LAK on r²SCAN geometries run on a-In-Ga-O (cation ratio In:Ga = 1:1), Ga atom (bonded to 4 O at 1.78 to 1.92 Å), defect-free, quenched sample 1 (remark: such values missed their lab check; a learned potential made the glass) finished: quadrupole coupling C_Q of ⁷¹Ga = -24.3 MHz
PBE0-D3(BJ)//ωB97X-D3(BJ) run on the gas-phase dissociative electron attachment e⁻ + Sn(nBu)Cl3 → Sn(nBu)Cl2⁻ + Cl (remark: not checked against measurements) finished: thermochemical threshold energy at 0 K = 0.75 eV
r²SCAN ΔSCF on r²SCAN+rVV10 geometries run on Rh(111) (clean surface), surface Rh atom (bonded to 9 Rh, and to Cl of the adsorbate; level with the adsorbate-free surface's top heavy atom; one of 2 alike) beside reacted AlCl3 (split into AlCl2 (on Rh) and Cl (on Rh)), coverage 1.01 per nm² (remark: its lab check passed, but had no case like this; other products may be lower) finished: core-level Rh 3d5/2 binding energy (from the Fermi level, calibrated to one measured line) = 306.89 eV, core-level Rh 3d5/2 binding-energy shift (relative to the substrate's own line) = -0.33 eV, initial-state part of the Rh 3d5/2 shift (relative to the substrate's own line) = -0.38 eV, final-state (screening) part of the Rh 3d5/2 shift (relative to the substrate's own line) = 0.05 eV
transition-state theory on r²SCAN+rVV10 run on non-crystalline SiOCN with 11 atom % H (represented by Si₄₀O₄₀N₁₈C₁₀H₁₄), one N2 molecule, at one cell's bottleneck, in a ring of 7 Si, 2 N and 5 O atoms, centred 1.76 Å from the nearest atom of the undisturbed glass, closest contact N to O 2.38 Å (remark: not checked against measurements; the glass is a bond-switching model; for the intact gas, which may also react with the glass; uncertain by an order of magnitude or more; a real film may be far more permeable) finished: log10 of the permeability in mol/(m s Pa) (that cell's, dilute gas, 25 °C) = -51.9, log10 of the permeability in mol/(m s Pa) (that cell's, dilute gas, 200 °C) = -38.4, log10 of the permeability in mol/(m s Pa) (that cell's, dilute gas, 400 °C) = -31.6
r²SCAN + T-matrix and Boltzmann transport run on cubic boron arsenide, Fe substitutional on B, neutral, 1 unpaired electron, 1e20 defects/cm³ (remark: this method missed its lab check; leaves out scattering by the defect's spin or reorientation; rough, as its spin state depends on the k-points) finished: reduction of the lattice thermal conductivity at 300 K = 94 %, added thermal resistivity at 300 K = 12 m K/kW
rev-vdW-DF2 run on adsorbed CH₃C(CH₂)(CH₃)NH₂ on β-phase Mo₂N(001) with a mixed Mo–N termination finished: shortest bond from adsorbate C to surface Mo = 2.24 Å, shortest bond from adsorbate N to surface Mo = 2.25 Å, longest C-C bond length within the adsorbate = 1.54 Å, C-N bond length within the adsorbate = 1.52 Å
DFT-PBEsol run on Hf₀.₅Zr₀.₅O₂ (polar orthorhombic Pca2₁) doped with Tb on 12.5% of the cation sublattice and charge-balanced by vacancies on 3.12% of O sites, stress-free, one quasi-random Hf14Zr14Tb4O62 cell, single domain, axis 1 the long one and 3 along the polarization as counted from fluorite (remark: not checked against measurements; functionals disagree widely) finished: piezoelectric constant e33 = -0.68 C/m²
r²SCAN+rVV10 run on P-doped silica glass (PSG, atomic P/Si = 1/8, Si₃₂P₄O₇₄ supercell), one He atom, at one cell's bottleneck, in a ring of 9 Si, 1 P and 10 O atoms, centred 2.14 Å from the nearest atom of the undisturbed glass, closest contact He to O 2.33 Å (remark: the glass is a bond-switching model) finished: length of the hop over the barrier = 3.9 Å, largest net move of an atom of the glass in the hop over the barrier = 0.1 Å, barrier of that single hop from its shallower side (at coarser settings) = 0.16 eV, barrier of that single hop from its deeper side (at coarser settings) = 0.25 eV
B3LYP-D4/C-PCM run on the aqueous cleavage of the B-O bond of [B(OH)2F-OSiH3]⁻ (a cluster model of borosilicate glass) by water, 3 further explicit waters, in pure water, dissociative path (remark: this method missed its lab check) finished: Gibbs energy rise at 25 °C (between the two points that set ωB97M-V's barrier) = 54.3 kJ/mol
scalar-relativistic Hartree-Fock run on pair of neutral P and Ca atoms in vacuum, lowest electronic state found, relative to the separate atoms (remark: not checked against measurements) finished: interaction energy (0.45 Å apart) = 952.4 eV, interaction energy (0.5 Å apart) = 714.1 eV, interaction energy (0.6 Å apart) = 434.4 eV, interaction energy (0.7 Å apart) = 288.0 eV, interaction energy (0.8 Å apart) = 195.8 eV, interaction energy (0.9 Å apart) = 132.3 eV
r²SCAN+rVV10 run on freestanding anatase-phase (I41/amd) TiO₂ nanosheet with (112) faces and 6 cation layers, with 1 HF taken up on each face per 29 Å² cell (remark: not checked against measurements; sensitive to the arrangement of H; the k-mesh can miss a band edge) finished: electron affinity (from the bulk band edge, mean of both faces) = 5.75 eV
r²SCAN+rVV10 run on a-GeO₂, reaction Ge-O + H2O → Ge-OH + H-O of one molecule with one Ge-O bond, at one 1.75 Å bond picked as typical, with the attacked Ge bonded to 4 O, and the leaving O to 2 Ge at an angle of 132° to the bond, in the product (remark: a learned potential made the glass; the attacked bond doesn't fully break) finished: Bader charge of the attacked Ge = 2.51 e, Bader charge of the leaving O = -1.31 e, Bader charge of the molecule's O = -1.24 e, Bader charge of the transferred H = 0.69 e
DFT-PBEsol run on Si(110) slab with H atoms on the remaining surface sites, band of the bend of SiH bonded to three Si (4 modes per cell) at the reacting site after the step SiH2Cl* → SiH* + HCl(g) (at two bonded surface atoms (Si-SiH2Cl and Si-H)), 1.3 nm² cell (remark: not checked against measurements; the product may have lower forms) finished: infrared intensity (per cell, field normal to the surface) = 0.9 km/mol
PBEsol ΔSCF on r²SCAN+rVV10 geometries run on α-cristobalite SiO2(101) with 4.9 single silanols per nm², Al atom (bonded to 3 Cl, and to O of the surface) of intact adsorbed Al2Cl6, coverage 0.61 per nm² (remark: its lab check passed, but had no case like this; partly dissociated, with a bond stretched by over 18%; its calibration, in a metal, may not carry over; at best metastable, as a reacted form is lower) finished: core-level Al 2p3/2 binding energy (from the vacuum level of the adsorbate-free surface, calibrated to one measured line) = 81.34 eV
r²SCAN with HSE06 band edges run on diamond-cubic Ge (space group Fd-3m), Se on Ge's site (remark: an unsure finite-size correction; a charge may not be stable; spin-orbit coupling matters here, and is left out; this method missed its lab check) finished: transition level above valence band (+2/+1) = 0.18 eV, transition level below conduction band (+2/+1) = 0.58 eV; vs expt.: Ge (Fd-3m): defect level above the valence band 0.22 eV (single crystal, for Se, Se+ level, double donor, Hall effect), defect level below the conduction band 512.4 meV (for Se, double donor, singly ionised Se+ ground state A1)
RPBE + harmonic transition-state theory on rescaled r²SCAN geometries and vibrations run on Nb (space group Im-3m), O migration by the interstitial mechanism, under 1 bar of O2, as if the solution stayed dilute and no compound formed (remark: the same calculation in r2SCAN missed its lab check on diffusivities; beyond the dilute limit, so only a formal value) finished: log10 of the permeability in atoms/(m s) (100 °C) = 50.6, log10 of the permeability in atoms/(m s) (400 °C) = 36.0, log10 of the permeability in atoms/(m s) (800 °C) = 29.3
DFT-PBEsol run on LuPt2Si2 (space group I4/mmm) (remark: not checked against measurements; the lattice has imaginary phonons at 295 K in one or more functionals) finished: ballistic conductance per area (across the (001) plane) = 0.736 ×10¹⁵ S/m², ballistic conductance per area (across the (100) plane) = 0.621 ×10¹⁵ S/m², ballistic conductance per area (across the (110) plane) = 0.606 ×10¹⁵ S/m², ballistic conductance per area (across the (101) plane) = 0.657 ×10¹⁵ S/m², ballistic conductance per area (across the (111) plane) = 0.625 ×10¹⁵ S/m², ballistic conductance per area (mean over all planes) = 0.674 ×10¹⁵ S/m²
HSE06 on r²SCAN geometries run on In-Ga-Zn oxide (amorphous, 1:3:6 metal atomic ratio), O atom (bonded to 1 In, 1 Ga and 2 Zn; 3.12 Å from the defect) at an O vacancy holding one H (charge +1; as H on metal; the missing O was bonded to 1 In and 2 Zn; nearest metals Zn at 1.9 Å, In at 2.1 Å, Zn at 2.4 Å, Zn at 3.0 Å and Zn at 3.0 Å) (remark: such values missed their lab check; a learned potential made the glass) finished: quadrupole coupling C_Q of ¹⁷O = -2.41 MHz
HSE06 ΔSCF on r²SCAN geometries run on amorphous InGaZnO₄ quenched at 270 K/ps, nearest metal to an H on metal at an O vacancy holding one H (charge -1; with two electrons trapped on metals) (remark: not checked against measurements; a learned potential made the glass; without the cell's charged background, about 0.2 eV higher per unit of positive charge; most sites may ionize in a larger cell; most sites include a lasting rearrangement of the glass; most sites are probably less stable than at charge +1) finished: core-level Zn 2p binding-energy shift (relative to its element's mean in the defect-free film, mean over 7 sites where that is Zn) = 0.24 eV, core-level Zn 2p binding-energy shift (relative to its element's mean in the defect-free film, lowest of 7 sites where that is Zn) = -0.03 eV, core-level Zn 2p binding-energy shift (relative to its element's mean in the defect-free film, highest of 7 sites where that is Zn) = 0.68 eV
HSE06 (partly with r²SCAN force constants) + T-matrix and Boltzmann transport run on zinc-blende InP (space group F-43m), Cu on In's site, charge -2, no free-carrier scattering, 1e20 defects/cm³ (remark: the same calculation in r2SCAN missed its lab check on dopants that give free carriers; the defect's scattering is probably a little low; the change in the bonds probably reaches beyond the atoms calculated) finished: lattice thermal conductivity at 300 K (free paths limited by boundaries to 20 nm) = 4.41 W/(m K), lattice thermal conductivity at 300 K (free paths limited by boundaries to 100 nm) = 11.2 W/(m K), lattice thermal conductivity at 300 K (free paths limited by boundaries to 1000 nm) = 26.4 W/(m K)
r²SCAN-D4//ωB97X-D3(BJ) run on gas-phase dissociative ionization e⁻ + SnHMe3 → SnMe3 + H⁺ + 2 e⁻ (remark: not checked against measurements) finished: thermochemical threshold energy at 0 K = 16.72 eV
scalar-relativistic r²SCAN run on pair of neutral Be and Mn atoms in vacuum, lowest electronic state found, relative to the separate atoms (remark: not checked against measurements) finished: interaction energy (0.35 Å apart) = 616.7 eV, interaction energy (0.4 Å apart) = 438.0 eV, interaction energy (0.45 Å apart) = 321.9 eV, interaction energy (0.5 Å apart) = 242.2 eV, interaction energy (0.6 Å apart) = 140.6 eV, interaction energy (0.7 Å apart) = 81.49 eV
BEEF-vdW on rescaled rev-vdW-DF2 geometries run on inward diffusion of H at the Si-terminated TaSi2(10-12) surface, 1.0 H atoms/nm², from its most stable site on the surface to that up to 2.15 Å deep (remark: not checked against measurements) finished: overall barrier (without zero-point energy) = 1.05 eV
hybrid DFT (HSE06) run on Al₀.₆₇Sc₀.₃₃N (wurtzite), Hf content 6.25% of cation sites, compensating cation vacancies 2.08% of cation sites, stress-free, one quasi-random Al28Sc16Hf3N48 cell finished: static permittivity perpendicular to c (at fixed strain) = 9.56, static permittivity along c (at fixed strain) = 14.08